First-principles data

Within DFT (r2SCAN), a Ta_i center in monoclinic HfO2 (charge +1, atom: Hf with 7 O at 2.05 to 2.32 Å and 1 Ta at 2.57 Å, 2.6 Å from the defect) is found to have a Hf Bader charge q (ground state) of 2.35 e and a shift in the QTAIM atomic charge of Hf from its value in the defect-free crystal of -0.30 e.